{"formula": "Ni3Si", "sg": "Pm-3m", "case": "L12 structure, in tension along [111], other stresses relaxed", "xc": "r2SCAN meta-GGA", "remark": "not checked against measurements; approximate; only a few wavevectors were tested", "ideal strength (true stress, limited by phonon instability) [GPa]": 22.3, "tensile ε_eng at instability onset [%]": 7.8}
{"formula": "cubic RuSi (ruthenium monosilicide)", "sg": "Pm-3m", "case": "triaxial tension, σ1 = σ2 = σ3", "xc": "r2SCAN meta-GGA", "remark": "not checked against measurements; approximate; only a few wavevectors were tested", "ideal strength (true stress, limited by phonon instability) [GPa]": 31.7, "critical mean linear strain (engineering, first instability) [%]": 5.9}
{"formula": "cubic ZnTe (zinc telluride)", "sg": "F-43m", "case": "tensile loading in the [100] direction, uniaxial stress state", "xc": "r2SCAN meta-GGA", "remark": "not checked against measurements; approximate; only a few wavevectors were tested", "ideal strength (true stress, limited by phonon instability) [GPa]": 14.1, "tensile ε_eng at instability onset [%]": 28.2}